Calculated properties

| crystal | symmetry | case | method | result |
|---|---|---|---|---|
| Pt9Ge2As6 | Fm-3m | (110) surface | r2SCAN+rVV10 | surface energy σ 1.08 J/m2 |
| (001)-oriented tetragonal PaTa surface | P4/nmm, #129 | - | r2SCAN | workfunction 3.11 eV |